| compound | case | method | remark | trajectory maximum of E_pot − E_pot(perfect crystal) [eV] |
|---|---|---|---|---|
| SiO2 | recoiling Si atom, α-quartz structure, bonded to 4 O, 180-atom cell at 0 K, kicked along [0.27 -1 0.73 -0.64], 49° from pointing at a bonded neighbour, on a line that passes 1.2 Å from the O atom 3.3 Å ahead, one trajectory after a recoil of 35.7 eV | RPBE on r²SCAN geometries | not checked against measurements | 27.18 |